First-principles data

Within DFT (r2SCAN), monoclinic Ba5ScTi4O15 (space group No. 8) is found to have a mean Bader atomic volume of barium of 21.0 Å3, a mean Bader atomic volume of scandium of 8.2 Å3, a mean Bader atomic volume of titanium of 7.1 Å3 and a mean Bader atomic volume of oxygen of 12.8 Å3. trigonal Zr3IBr7 (space group No. 156) was studied in r²SCAN+rVV10, where its mean Bader atomic volume of zirconium equals 15.2 Å3, its mean Bader atomic volume of iodine equals 38.6 Å3 and its mean Bader atomic volume of bromine equals 35.0 Å3. BeMoF5 (space group C2/c) was studied in r²SCAN+U, where its mean Bader atomic volume of beryllium equals 1.3 Å3, its mean Bader atomic volume of molybdenum equals 13.0 Å3 and its mean Bader atomic volume of fluorine equals 15.7 Å3. Within DFT (r2SCAN), monoclinic La3Mg7Pt4 (space group No. 12) is found to have a mean Bader atomic volume of lanthanum of 23.9 Å3, a mean Bader atomic volume of magnesium of 9.4 Å3 and a mean Bader atomic volume of platinum of 43.5 Å3. Within DFT (r2SCAN), Mo3ReBe8 (space group P3m1) is found to have a mean Bader atomic volume of molybdenum of 16.9 Å3, a mean Bader atomic volume of rhenium of 27.4 Å3 and a mean Bader atomic volume of beryllium of 5.0 Å3. hexagonal InTaS2 (space group No. 187) was studied in DFT (r2SCAN), where its mean Bader atomic volume of indium equals 27.0 Å3, its mean Bader atomic volume of tantalum equals 12.9 Å3 and its mean Bader atomic volume of sulfur equals 21.9 Å3. rhombohedral SrPt6Al12 (space group No. 166) was studied in DFT (r2SCAN), where its mean Bader atomic volume of strontium equals 20.1 Å3, its mean Bader atomic volume of platinum equals 34.3 Å3 and its mean Bader atomic volume of aluminum equals 8.4 Å3. Ca(BF4)2 (space group C2/c) was studied in DFT (r2SCAN), where its mean Bader atomic volume of calcium equals 11.6 Å3, its mean Bader atomic volume of boron equals 1.0 Å3 and its mean Bader atomic volume of fluorine equals 15.3 Å3. orthorhombic Zr3Pd4P3 (space group No. 62) was studied in DFT (r2SCAN), where its mean Bader atomic volume of zirconium equals 13.5 Å3, its mean Bader atomic volume of palladium equals 16.8 Å3 and its mean Bader atomic volume of phosphorus equals 16.9 Å3. Within r²SCAN+rVV10, orthorhombic Ba2NdInS5 (space group No. 36) is found to have a mean Bader atomic volume of barium of 26.2 Å3, a mean Bader atomic volume of neodymium of 19.1 Å3, a mean Bader atomic volume of indium of 18.1 Å3 and a mean Bader atomic volume of sulfur of 31.0 Å3. orthorhombic PtAg3Au4 (space group No. 71) was studied in DFT (r2SCAN), where its mean Bader atomic volume of platinum equals 18.1 Å3, its mean Bader atomic volume of silver equals 15.9 Å3 and its mean Bader atomic volume of gold equals 18.1 Å3. Within DFT (r2SCAN), Ag2TiF7 (space group C2/c) is found to have a mean Bader atomic volume of silver of 17.0 Å3, a mean Bader atomic volume of titanium of 6.8 Å3 and a mean Bader atomic volume of fluorine of 12.5 Å3.